First-principles data

compound & space group & case & theory & result & measured \\
\hline
zirconium nitride (Zr$_3$N$_4$) & C2/m, monoclinic & - & PBE & calculated bandgap 0.88 eV & Zr3N4 (cubic Th3P4 type, I-43d): band gap = 1.6 eV (direct; spectroscopy combined with theory, soft X-ray spectroscopy) \\
Zr$_6$PbBi intermetallic & P$\bar{4}$m2, tetragonal & - & r²SCAN & volumetric mass density 8.70 g cm⁻³; signed distance to the hull of all other phases (positive above) 36 meV/atom; cohesive energy 5.16 eV per atom; D(E$_F$) 1.30 per eV per atom & - \\
thallium magnesium vanadium oxide (TlMgVO$_4$) & P1, triclinic & - & r²SCAN & volumetric mass density 4.75 g cm⁻³; signed distance to the hull of all other phases (positive above) 26 meV/atom; cohesive energy 5.21 eV per atom & - \\
TiMnCuBe$_3$ intermetallic & R3m, rhombohedral & transition: Curie & r2SCAN linear response, Monte Carlo & T$_C$ from linear-response J$_{ij}$ 1329 K & - \\